{"compound": "Ga3Al2P4As", "space_group": "Cm", "method": "GGA-PBEsol", "direction-averaged hole mass mh (harmonic mean) [m_e]": 0.261, "Hill shear modulus [GPa]": 48.02, "Hill-averaged Young's modulus [GPa]": 120.7, "νH": 0.257, "Vickers hardness (empirical model) [GPa]": 7.251}
{"compound": "ordered Sc2Mg0.5Zn0.5O4", "space_group": "F-43m", "method": "DFT-LDA", "direction-averaged hole mass mh (harmonic mean) [m_e]": 1.073, "ΔE_mix vs. Fd-3m Sc2ZnO4 and Fd-3m Sc2MgO4 [meV per atom]": -3.120}
{"compound": "γ-TaNO", "method": "GGA-PBEsol", "remark": "doubtful", "direction-averaged hole mass mh (harmonic mean) [m_e]": 1.076}
{"compound": "CdHfAs2O8", "space_group": "I-4m2", "method": "GGA-PBEsol", "remark": "doubtful", "direction-averaged hole mass mh (harmonic mean) [m_e]": 1.043}